DFT results

DFT-r2SCAN predicts that TaN (space group Fm-3m) (in tension along [111], other stresses relaxed) (remark: in r2SCAN the structure is unstable, or nearly so, even before it's strained) has a Ta-N bond length (most elongated bond of this type) under a tensile strain of 57.5% of 2.583 Å and a Ta-N bond length (most elongated bond of this type) under a tensile strain of 60% of 2.607 Å.